First-principles data

* Ca2CdAsP in Cmc21: r²SCAN+rVV10 hole effective mass along the a axis 0.24 mₑ, hole effective mass along [010] 0.97 mₑ, hole mass parallel to the c-axis 1.6 mₑ
* dititanium nitride in R-3m: r2SCAN DOS at the Fermi level 0.41 per eV per atom
* Ti3Mn2Co in P4/mmm: r2SCAN (remark: metallic, and in good metals electrons carry most of the heat) Pugh ratio (K/G) 1.94, speed of sound (longitudinal) 5.91 km s⁻¹, transverse acoustic velocity 3.27 km s⁻¹, average acoustic velocity 3.64 km s⁻¹, Debye temperature θD 458 K, theoretical minimum κL 1.2 W/m-K
* strontium chromite in P21/m: r²SCAN+U shear modulus 50.6 GPa, Young's modulus 137 GPa, Poisson's ratio 0.36, mass per unit volume 5.41 g/cm3, hydrostatic bulk modulus 160 GPa, universal anisotropy factor AU 5.9; vs observed: SrCrO3 (perovskite, Pm-3m): bulk modulus 178 GPa (298 K, high-pressure x-ray diffraction)
* Ca4Au5Si2 in P2/m: r2SCAN density of states at the Fermi energy including spin-orbit interaction 0.39 per eV per atom
* Ti(AsO4)F in C2/c: r²SCAN shifted to the HSE06 gap refractive index in the long-wavelength limit 1.91, high-frequency relative permittivity 3.63, optical constant n at 589 nm 1.96, birefringence in the long-wavelength limit 0.182, birefringence at a wavelength of 589 nm 0.207, Abbe number Vd 24
* BiNiTe in Pmn21: r2SCAN real part of the dielectric function at 633 nm 0.63, absorptive part ε2 of the complex permittivity for 633 nm light 26
* CuNiCoS4 in Imma: r2SCAN electron occupation of the 3d subshell per copper atom 9.6, centre of gravity of the occupied Cu 3d states with respect to the Fermi energy -2.83 eV, electron occupation of the 3d subshell per nickel atom 8.5, centre of gravity of the occupied Ni 3d states with respect to the Fermi energy -3.18 eV, electron occupation of the 3d subshell per cobalt atom 7.6, centre of gravity of the occupied Co 3d states with respect to the Fermi energy -2.16 eV
* LaRhAuGe2 in P4/nmm: r2SCAN E_form -0.83 eV atom⁻¹
* FeSi-type TcSi: r2SCAN electron occupation of the 4d subshell per technetium atom 6.3, centre of gravity of the occupied Tc 4d states with respect to the Fermi energy -2.85 eV, electron occupation of the 3p subshell per silicon atom 2.6, centre of gravity of the occupied Si 3p states with respect to the Fermi energy -4.37 eV
* Na2CrPN4 in I-4: r2SCAN E_form -0.61 eV atom⁻¹
* LaAuGa in Imm2: r2SCAN interband contribution to ε2 at 0.5 eV 37, interband contribution to ε2 at 0.75 eV 46, interband contribution to ε2 at 1 eV 30, interband contribution to ε2 at 1.25 eV 27, interband contribution to ε2 at 1.5 eV 27, interband contribution to ε2 at 2 eV 20
* AgCr2O6 in P-1: r²SCAN+U computed E_gap 0.59 eV
* K3HoBr6 in P21/c: HSE06 (remark: 4f levels left out) computed E_gap 5.90 eV
* V2WMo in P4/mmm: r2SCAN mean Bader atomic volume of vanadium 10.4 Å³, mean Bader atomic volume of tungsten 19.2 Å³, mean Bader atomic volume of molybdenum 17.4 Å³
* Zr2Pd9Sn in P4/mmm: r2SCAN mean ε2 over 800–2500 nm (interband only, no Drude term) 31
* Fe7C3 in P63mc: r2SCAN average Bader charge of Fe 0.54 e, average Bader charge of C -1.26 e
* C14H14CuN4O6 in P-1: r²SCAN+rVV10 electron occupation of the 2p subshell per nitrogen atom 3.2, DOS-weighted average of E − E_VBM over occupied N 2p states -4.09 eV, electron occupation of the 1s subshell per hydrogen atom 0.7, DOS-weighted average of E − E_VBM over occupied H 1s states -5.72 eV
* HfZr2Ni4Si4 in Immm: r2SCAN mean ε2 over 800–2500 nm (interband only, no Drude term) 32
* alpha-copper(II) orthovanadate in P-1: r2SCAN mean Bader atomic volume of copper 10.5 Å³, mean Bader atomic volume of vanadium 7.3 Å³, mean Bader atomic volume of oxygen 13.7 Å³
* CoAu2F8 in P21/c: r²SCAN+U shear modulus 15.5 GPa, Young's modulus 39.1 GPa, Poisson's ratio 0.26, mass per unit volume 6.52 g/cm3, hydrostatic bulk modulus 25.7 GPa, universal anisotropy factor AU 1.4
* Cs2HfS3 in Cmcm: r²SCAN + SOC spin-orbit-induced spin splitting in the valence band 0.00 meV, linear-in-k valence-band spin-splitting parameter 0.00 eV Å, spin splitting ΔCB 0.00 meV, linear spin-splitting coefficient of the conduction band 0.00 eV Å
* Ba2PtSb2 in C2/m: r²SCAN+rVV10 (remark: metallic, and in good metals electrons carry most of the heat) Pugh ratio (K/G) 1.97, speed of sound (longitudinal) 3.28 km s⁻¹, transverse acoustic velocity 1.80 km s⁻¹, average acoustic velocity 2.01 km s⁻¹, Debye temperature θD 186 K, theoretical minimum κL 0.37 W/m-K
* Fe2RhPt5 in Pbam: r2SCAN E_form -0.28 eV atom⁻¹
* GaAl14Ge in Amm2: r2SCAN mean Bader atomic volume of gallium 19.1 Å³, mean Bader atomic volume of aluminum 15.5 Å³, mean Bader atomic volume of germanium 22.0 Å³
* PdZn8 in I4/mmm: r2SCAN unscreened free-carrier plasma energy ħω_p 7.96 eV, smallest principal Drude plasma energy ħω_p 7.49 eV, lowest bulk plasmon energy 12.30 eV, negative of the ratio of the real to the imaginary part of the permittivity at 633 nm 1.0, solar absorptance αs (opaque) 22 %, visible light transmittance of a 10 nm film 17 %
* MgNiPdIn in F-43m: r2SCAN real part of the dielectric function at 633 nm -2.4, absorptive part ε2 of the complex permittivity for 633 nm light 12
* Ti5TaRh2 in I4/mmm: r2SCAN Drude plasma frequency 3.52 eV, square root of the mean-square Fermi velocity 3.06 ×10⁵ m/s, λ × ρ0 13.9 ×10⁻¹⁶ Ω m², min. plasma freq. 3.21 eV, maximum plasma energy ħω_p 4.05 eV, resistivity scaling figure of merit ρλ for the best axis 10.1 ×10⁻¹⁶ Ω m²
* Ti4PtC2 in Cmcm: r2SCAN reflectivity (450 nm) 46 %, reflectivity (550 nm) 45 %, reflectivity (633 nm) 48 %, reflectivity (650 nm) 48 %
* Sc11Mg9Ni4 in Cmmm: r2SCAN E_form -0.19 eV atom⁻¹
* SrMg4Ga in Cmcm: r2SCAN Drude plasma frequency 3.93 eV, square root of the mean-square Fermi velocity 5.41 ×10⁵ m/s, λ × ρ0 19.1 ×10⁻¹⁶ Ω m², min. plasma freq. 3.35 eV, maximum plasma energy ħω_p 4.63 eV, resistivity scaling figure of merit ρλ for the best axis 15.6 ×10⁻¹⁶ Ω m²
* Y8GeTe4S3 in R-3m: r²SCAN+rVV10 unscreened free-carrier plasma energy ħω_p 3.15 eV, smallest principal Drude plasma energy ħω_p 2.08 eV, lowest bulk plasmon energy 16.51 eV, solar absorptance αs (opaque) 55 %, visible light transmittance of a 10 nm film 48 %, spectral width of the indefinite-permittivity range 0.62 eV